DFT results

compound	space group	case	measured	functional	remark	result
Al2 In3 N8 Sc3	C2, no. 5	-	-	DFT-r2SCAN	-	unit-cell parameter a 6.378 angstrom; cell parameter along the b axis 12.83 angstrom; cell length c 5.414 angstrom
Ag3 Pt1 Ta1	Cm, no. 8	-	-	DFT-PBEsol	doubtful: the cell and its end members may not have kept one structure	enthalpy of mixing ΔH_mix from the I4/m end members TaAg4 and TaPt4 -125.4 meV/atom
NbMoCo5Pt	P1	-	-	DFT-PBEsol	-	net magnetization 0.22 μ_B/atom
scandium(III) selenide (Sc2Se3)	P21/m, no. 11	(0 1 0) slab, thickness t = 9.5 Å	bulk Sc2Se3 (Fddd): band gap = 2.13 eV	HSE03	-	calculated band-gap energy 1.98 eV
P4 Ru6 Y1	P-6m2, no. 187	neutral V(Ru) defect (11-fold site), 33-atom simulation cell	-	MS0	-	density of states within about 0.4 eV of the Fermi energy 0.454 states/eV per atom
Mg2 O8 S1 Te1	P-4m2, no. 115	-	-	DFT-HSE06	-	median energy of optical excitations 13.06 eV
alpha′-Ag3In	-	Ge(Ag) defect, sublattice concentration 1/24	-	r2SCAN-L	doubtful	ΔE_sub 0.62 eV
Mg1 O7 Zn6	Cm, no. 8	neutral V(O) defect (site 7 of 7), 28-atom simulation cell	-	evGW0@PBEsol	-	calculated largest eigenvalue gap in the neighborhood of the Fermi level 2.853 eV; calculated energy separation between the highest filled and lowest empty states 2.853 eV
Sc4Pt2CuZn	R-3m	(11-20) surface, 11.5 Å film	-	HISS	-	vacuum work function 3.77 eV
Al1 Ga1 In3 P6 Sc1	C2, no. 5	-	-	PET-OMAD-S (machine-learned potential)	-	transverse wave speed cT in a polycrystalline solid 2.527 km s⁻¹; ΘD (elastic) 294.4 K
Al2 In1 N4 Sc1(0 1 0) surface	C2/m, no. 12	thickness t = 7.6 Å	-	DFT-HSE06	-	electron affinity (EA) 3.82 eV
As1 In3 Sb2	P1, no. 1	Ga(In) defect (next to 3 As, 2 In and 1 Sb), sublattice concentration 1/18	-	DFT-PBEsol	-	ΔE_sub 0.05 eV
S4 Sn1 Te1	-	neutral V(Te) defect in a sheet, 36-atom simulation cell	-	rev-vdW-DF2	-	electron affinity (EA) 6.28 eV
Al1 Hf5 Sn2	C2/c, no. 15	neutral V(Hf) defect (15-fold site), 32-atom supercell, elemental reference states	-	PET-OMat-S (machine-learned potential)	-	formation energy 2.23 eV
Ga4 Ni3 Sr3(11-20) surface	R3m, no. 160	thickness t = 20.5 Å	-	DFT-r2SCAN	-	mean NN distance 2.575 angstrom; separation of the film's two opposite outermost atomic planes 19.68 angstrom; minimum distance between any two atoms 2.287 angstrom
Zr4TiN5	I4/m	(110) surface, 15.1 Å film	-	DFT-HSE06	-	calculated band-gap energy 0.00 eV